Compound  Space group  Case  Method  Remark  Result
BaCuIn3  I4mm  (112) surface  r2SCAN+rVV10  -  surface formation energy 0.82 J m-2
W15Ru48Al  Fmm2  dilute Al solute  r²SCAN  with the Al on Ru  dissolution energy of the dopant -0.95 eV; dopant ΔH_sol at saturation 0.74 eV; volume change per dopant atom 0.9 Å³; dopant–vacancy binding energy 0.18 eV
Al₃BC  P6₃/mmc  -  r²SCAN  -  ΔE_f -0.19 eV/atom
Zr3AlC2 MAX phase  P63/mmc  -  r²SCAN  -  ΔE_f -0.85 eV/atom